Calculated properties

[r2SCAN] Mo4BSi(101) (No. 124), film thickness 7.4 Å: electronic density of states near the Fermi level (within about 0.2 eV) = 0.589 states/eV per atom
[HSE12s] Ag4Al3, (100)-oriented film, film thickness ~11 Å, {211}-oriented with respect to the parent cubic axes, Hg in place of the outermost Ag (remark: doubtful): electronic density of states near the Fermi level (within about 0.2 eV) = 0.260 states/eV per atom
[PBEsol] Rh5NiIn6(001) (No. 10), film thickness 6.8 Å: electronic density of states near the Fermi level (within about 0.2 eV) = 0.437 states/eV per atom
[PBEsol] AuZn2Ga, (110)-oriented film, ~7 Å thick, outermost Au replaced by Ni (remark: doubtful): electronic density of states near the Fermi level (within about 0.2 eV) = 0.457 states/eV per atom
[r2SCAN] Ta5NbMo6(001) (No. 71), film thickness 6.8 Å: electronic density of states near the Fermi level (within about 0.2 eV) = 1.018 states/eV per atom
[optB88-vdW] Ta10Ge7(10-11) (No. 162), film thickness 8.4 Å: electronic density of states near the Fermi level (within about 0.2 eV) = 0.526 states/eV per atom
[r2SCAN] PtAu3In2(100) (No. 12), film thickness 6.3 Å: electronic density of states near the Fermi level (within about 0.2 eV) = 0.306 states/eV per atom
[vdW-DF2] Ti2CO (I41/amd), (110) surface, 7.5 Å film: electronic density of states near the Fermi level (within about 0.2 eV) = 0.575 states/eV per atom